First-principles data

We ran r²SCAN on AlAs3In3Sb (space group Pm) (remark: doubtful: the gap is so narrow that the bands may be crossed or inverted) and found that its calculated min. direct gap is 0.038 eV. We ran r²SCAN on AsCaCdCl (space group R-3m) (remark: doubtful: it includes the strain energy of another functional's geometry) and found that its E_f is -1.46 eV per atom.